crystal	symmetry	case	method	result
MnFe3PtPd	Pmm2	(110) surface plane, 6.4 Å film	r²SCAN	average nearest-neighbour interatomic distance 2.563 Å; slab thickness between the outermost nuclei 4.764 Å; minimum interatomic distance 2.506 Å
Sc2MnRh3	Cmmm	(010) surface plane, 13.1 Å film	GGA-PBEsol	average nearest-neighbour interatomic distance 2.629 Å; slab thickness between the outermost nuclei 11.00 Å; minimum interatomic distance 2.532 Å
BaPd2Al	Pmmn	(010) surface plane, 10.4 Å film	r²SCAN	average nearest-neighbour interatomic distance 2.743 Å; slab thickness between the outermost nuclei 9.483 Å; minimum interatomic distance 2.530 Å
Ra2AuO3	-	film with its surfaces parallel to the (001) planes, about 13 Å thick (on the ordered crystal's own axes), with Sr for the outermost Ra	GGA-PBEsol	average nearest-neighbour interatomic distance 2.255 Å; geometric thickness (center to center of the outermost atoms) 10.71 Å; shortest interatomic distance between a substituted site and the remainder of the film 2.520 Å